Calculated properties

crystal; symmetry; method; result
tetragonal Nb5Ge3; -; r²SCAN; "Nb c-axis RMS displacement at 298 K 0.065 Å; Nb RMS displacement ⊥ c at 298 K 0.059 Å; Ge c-axis RMS displacement at 298 K 0.075 Å; Ge RMS displacement ⊥ c at 298 K 0.062 Å"
kukharenkoite-(La) (Ba2La(CO3)3F); -; r²SCAN; "r.m.s. amplitude of vibration of fluorine parallel to the a axis at 298 K 0.115 Å; root-mean-square displacement of fluorine atoms along b at 298 K 0.130 Å; F c-axis RMS displacement at 298 K 0.103 Å"
MgCoTeO6; #163; r2SCAN+U; "O c-axis RMS displacement at 298 K 0.075 Å; O RMS displacement ⊥ c at 298 K 0.070 Å"
KErW2O8; #15; r²SCAN; "r.m.s. amplitude of vibration of tungsten parallel to the a axis at 298 K 0.068 Å; root-mean-square displacement of tungsten atoms along b at 298 K 0.065 Å; W c-axis RMS displacement at 298 K 0.065 Å; r.m.s. amplitude of vibration of oxygen parallel to the a axis at 298 K 0.094 Å; root-mean-square displacement of oxygen atoms along b at 298 K 0.088 Å; O c-axis RMS displacement at 298 K 0.089 Å"
Sr2FePdO6; #148; r2SCAN+U; "Sr c-axis RMS displacement at 298 K 0.088 Å; Sr RMS displacement ⊥ c at 298 K 0.088 Å; Fe c-axis RMS displacement at 298 K 0.067 Å; Fe RMS displacement ⊥ c at 298 K 0.067 Å; Pd c-axis RMS displacement at 298 K 0.059 Å; Pd RMS displacement ⊥ c at 298 K 0.057 Å"
BaFe2(P2O7)F2; #59; r2SCAN+U; "r.m.s. amplitude of vibration of fluorine parallel to the a axis at 298 K 0.118 Å; root-mean-square displacement of fluorine atoms along b at 298 K 0.113 Å; F c-axis RMS displacement at 298 K 0.113 Å"
LaAuOSe; #67; r²SCAN; "r.m.s. amplitude of vibration of lanthanum parallel to the a axis at 298 K 0.076 Å; root-mean-square displacement of lanthanum atoms along b at 298 K 0.076 Å; La c-axis RMS displacement at 298 K 0.086 Å; r.m.s. amplitude of vibration of gold parallel to the a axis at 298 K 0.115 Å; root-mean-square displacement of gold atoms along b at 298 K 0.119 Å; Au c-axis RMS displacement at 298 K 0.114 Å"
MnTa2O6; P42/mnm; r2SCAN+U; "Mn c-axis RMS displacement at 298 K 0.066 Å; Mn RMS displacement ⊥ c at 298 K 0.084 Å; Ta c-axis RMS displacement at 298 K 0.059 Å; Ta RMS displacement ⊥ c at 298 K 0.071 Å; O c-axis RMS displacement at 298 K 0.072 Å; O RMS displacement ⊥ c at 298 K 0.079 Å"
InHfTaO6; #163; r²SCAN; "In c-axis RMS displacement at 298 K 0.063 Å; In RMS displacement ⊥ c at 298 K 0.065 Å; Hf c-axis RMS displacement at 298 K 0.081 Å; Hf RMS displacement ⊥ c at 298 K 0.059 Å; Ta c-axis RMS displacement at 298 K 0.069 Å; Ta RMS displacement ⊥ c at 298 K 0.057 Å"
Ca2GeS4; Pnma; r2SCAN+rVV10; "r.m.s. amplitude of vibration of sulfur parallel to the a axis at 298 K 0.118 Å; root-mean-square displacement of sulfur atoms along b at 298 K 0.116 Å; S c-axis RMS displacement at 298 K 0.104 Å"
GdPS; #62; r²SCAN; "r.m.s. amplitude of vibration of gadolinium parallel to the a axis at 298 K 0.071 Å; root-mean-square displacement of gadolinium atoms along b at 298 K 0.070 Å; Gd c-axis RMS displacement at 298 K 0.081 Å; r.m.s. amplitude of vibration of phosphorus parallel to the a axis at 298 K 0.084 Å; root-mean-square displacement of phosphorus atoms along b at 298 K 0.082 Å; P c-axis RMS displacement at 298 K 0.082 Å"
Bi2MgTe4; R-3m; r2SCAN+rVV10; "Bi c-axis RMS displacement at 298 K 0.128 Å; Bi RMS displacement ⊥ c at 298 K 0.111 Å; Mg c-axis RMS displacement at 298 K 0.134 Å; Mg RMS displacement ⊥ c at 298 K 0.122 Å; Te c-axis RMS displacement at 298 K 0.116 Å; Te RMS displacement ⊥ c at 298 K 0.105 Å"
Cs2K2TeO5; #136; r²SCAN; "Cs c-axis RMS displacement at 298 K 0.134 Å; Cs RMS displacement ⊥ c at 298 K 0.146 Å; K c-axis RMS displacement at 298 K 0.115 Å; K RMS displacement ⊥ c at 298 K 0.125 Å; Te c-axis RMS displacement at 298 K 0.078 Å; Te RMS displacement ⊥ c at 298 K 0.096 Å"
Ba4Nb2WO12; #160; r²SCAN; "Ba c-axis RMS displacement at 298 K 0.086 Å; Ba RMS displacement ⊥ c at 298 K 0.083 Å; Nb c-axis RMS displacement at 298 K 0.060 Å; Nb RMS displacement ⊥ c at 298 K 0.064 Å; W c-axis RMS displacement at 298 K 0.058 Å; W RMS displacement ⊥ c at 298 K 0.068 Å"
SrMg2BiSb; #156; r2SCAN+rVV10; "Sr c-axis RMS displacement at 298 K 0.106 Å; Sr RMS displacement ⊥ c at 298 K 0.110 Å; Mg c-axis RMS displacement at 298 K 0.112 Å; Mg RMS displacement ⊥ c at 298 K 0.113 Å; Bi c-axis RMS displacement at 298 K 0.099 Å; Bi RMS displacement ⊥ c at 298 K 0.102 Å"
CaAlF5; P21/c; r²SCAN; "r.m.s. amplitude of vibration of fluorine parallel to the a axis at 298 K 0.120 Å; root-mean-square displacement of fluorine atoms along b at 298 K 0.122 Å; F c-axis RMS displacement at 298 K 0.111 Å"
CoSc2TiO6; R3; r2SCAN+U; "O c-axis RMS displacement at 298 K 0.078 Å; O RMS displacement ⊥ c at 298 K 0.072 Å"
BaSn3S6; #11; r2SCAN+rVV10; "r.m.s. amplitude of vibration of barium parallel to the a axis at 298 K 0.112 Å; root-mean-square displacement of barium atoms along b at 298 K 0.089 Å; Ba c-axis RMS displacement at 298 K 0.113 Å; r.m.s. amplitude of vibration of tin parallel to the a axis at 298 K 0.118 Å; root-mean-square displacement of tin atoms along b at 298 K 0.108 Å; Sn c-axis RMS displacement at 298 K 0.116 Å"
Tb2SnS5; #55; r²SCAN; "r.m.s. amplitude of vibration of sulfur parallel to the a axis at 298 K 0.085 Å; root-mean-square displacement of sulfur atoms along b at 298 K 0.081 Å; S c-axis RMS displacement at 298 K 0.081 Å"
K3Lu(PO4)2; #11; r²SCAN; "r.m.s. amplitude of vibration of potassium parallel to the a axis at 298 K 0.139 Å; root-mean-square displacement of potassium atoms along b at 298 K 0.129 Å; K c-axis RMS displacement at 298 K 0.106 Å; r.m.s. amplitude of vibration of lutetium parallel to the a axis at 298 K 0.085 Å; root-mean-square displacement of lutetium atoms along b at 298 K 0.069 Å; Lu c-axis RMS displacement at 298 K 0.072 Å"
BaSrMgSbP; #36; r2SCAN+rVV10; "r.m.s. amplitude of vibration of barium parallel to the a axis at 298 K 0.101 Å; root-mean-square displacement of barium atoms along b at 298 K 0.108 Å; Ba c-axis RMS displacement at 298 K 0.123 Å; r.m.s. amplitude of vibration of strontium parallel to the a axis at 298 K 0.095 Å; root-mean-square displacement of strontium atoms along b at 298 K 0.117 Å; Sr c-axis RMS displacement at 298 K 0.096 Å"
Ca7IrN6; #72; r²SCAN; "r.m.s. amplitude of vibration of calcium parallel to the a axis at 298 K 0.082 Å; root-mean-square displacement of calcium atoms along b at 298 K 0.081 Å; Ca c-axis RMS displacement at 298 K 0.091 Å; r.m.s. amplitude of vibration of iridium parallel to the a axis at 298 K 0.065 Å; root-mean-square displacement of iridium atoms along b at 298 K 0.056 Å; Ir c-axis RMS displacement at 298 K 0.077 Å"
Ba3CaFe2O9; #194; r2SCAN+U; "O c-axis RMS displacement at 298 K 0.091 Å; O RMS displacement ⊥ c at 298 K 0.092 Å"
Na2PdO3; #12; r²SCAN; "r.m.s. amplitude of vibration of sodium parallel to the a axis at 298 K 0.096 Å; root-mean-square displacement of sodium atoms along b at 298 K 0.092 Å; Na c-axis RMS displacement at 298 K 0.095 Å; r.m.s. amplitude of vibration of palladium parallel to the a axis at 298 K 0.055 Å; root-mean-square displacement of palladium atoms along b at 298 K 0.054 Å; Pd c-axis RMS displacement at 298 K 0.059 Å"